indium gallium arsenide InGa$_2$As$_3$ (No. 9), at a temperature of 600 K / r²SCAN+rVV10 / phonon frequency below which 50% of the heat is carried: 41 cm^-1 / phonon frequency below which 90% of the heat is carried: 113 cm^-1
rubidium iron selenide RbFe$_2$Se$_3$ (No. 63), at a temperature of 600 K / r²SCAN+rVV10 / phonon frequency below which 50% of the heat is carried: 42 cm^-1 / phonon frequency below which 90% of the heat is carried: 192 cm^-1
laffittite (AgHgAsS$_3$), at a temperature of 300 K / r²SCAN / phonon frequency below which 50% of the heat is carried: 20 cm^-1 / phonon frequency below which 90% of the heat is carried: 111 cm^-1
La4MgSi3O13 (P63), at 600 K / r²SCAN / phonon frequency below which 50% of the heat is carried: 51 cm^-1 / phonon frequency below which 90% of the heat is carried: 439 cm^-1